First-principles data

When Pb_S in free-standing monolayer 2H-MoS₂ is calculated with rev-vdW-DF2 (remark: such values missed their lab check), the (0/-) level relative to the valence band maximum is 1.36 eV, the (0/-) level's depth below the conduction band minimum is 0.37 eV, the (0/-1) charge transition level relative to the vacuum level is -4.80 eV, the (-/2-) level relative to the valence band maximum is 2.31 eV, the (-/2-) level's depth below the conduction band minimum is -0.58 eV and the (-1/-2) charge transition level relative to the vacuum level is -3.85 eV.
We ran rev-vdW-DF2 on NH on unpassivated C54-TiSi₂(001) (adsorbed as the whole molecule, 0.64 per square nanometre) (remark: not checked against measurements; may include a relaxation of the slab itself; the thin slab distorts; the surface is metastable, as it has a lower form) and found that its adsorption energy, negative when adsorption is favourable is -5.66 eV.